First-principles data

[r²SCAN+rVV10] P-3m1 La2O2S(01-11) on P-3m1 La2O2Se(01-11): separation work = 1.52 J/m2, minimum distance across the interface d_min = 2.42 Å, interface dipole Δ = -0.21 eV
[HSE06 + spin-orbit coupling] GaSb/InAs0.1875P0.625Sb0.1875 interface, (001) orientation, at the in-plane lattice constant of GaSb: conduction band lineup (InAs0.1875P0.625Sb0.1875 measured from GaSb) = -0.562 eV, valence band lineup (GaSb measured from InAs0.1875P0.625Sb0.1875) = 0.549 eV, calculated energy gap of GaSb = 0.589 eV, calculated energy gap of InAs0.1875P0.625Sb0.1875 = 0.576 eV
[r²SCAN+rVV10] NiAl(110)/TiB(101) interface: ideal work of separation (W_sep) = 3.05 J/m2, work of adhesion (limited to the metal's work of cohesion) = 3.05 J/m2, contact angle = 58 °, interface spacing = 1.57 Å
[a dielectric-dependent hybrid + spin-orbit coupling] La0.5Bi0.5GaO3/PbTiO3 on SrTiO3(001) (remark: this method failed a lab check: barrier for electrons): conduction band lineup (PbTiO3 measured from La0.5Bi0.5GaO3) = -1.201 eV
[r²SCAN+rVV10 with HSE06 band edges] trigonal BaMg2As2(10-11) on a trigonal CuScS2(11-20) substrate: valence band lineup (BaMg2As2 measured from CuScS2) = 0.35 eV, conduction band lineup (BaMg2As2 measured from CuScS2) = 0.08 eV
[r²SCAN+rVV10] BL TiBr2: interfacial work of separation = 0.203 J/m2, in-plane interlayer spring constant per unit area (k_∥) = 11.1 GPa/nm, van der Waals gap (nucleus to nucleus) = 3.195 Å
[HSE06 + spin-orbit coupling] Ga0.1875In0.8125P/Ga0.125In0.875As interface, (001) orientation, at the in-plane lattice constant of InP: conduction band lineup (Ga0.125In0.875As measured from Ga0.1875In0.8125P) = -0.518 eV, valence band lineup (Ga0.1875In0.8125P measured from Ga0.125In0.875As) = -0.481 eV, calculated energy gap of Ga0.1875In0.8125P = 1.368 eV, calculated energy gap of Ga0.125In0.875As = 0.369 eV
[r²SCAN+rVV10] Ni(111)/MoSi2(110) interface: interface spacing = 2.00 Å
[r²SCAN+rVV10] orthorhombic Si2CN4(100) covered by cubic RuSi(100): separation work = 1.62 J/m2, minimum distance across the interface d_min = 1.83 Å, interface dipole Δ = -0.48 eV
[r²SCAN+rVV10] orthorhombic BaI2(101) covered by monoclinic NbTe2(10-1) (remark: this method failed a lab check: work of separation): separation work = 0.27 J/m2
[DFT (r2SCAN)] Y3Si5/Ge(110) contact: specific interfacial energy = -0.03 J/m2
[r²SCAN+rVV10] Pm-3m YZn(111) on R-3m TlBiTe2(0001): minimum distance across the interface d_min = 2.72 Å, interface dipole Δ = -0.83 eV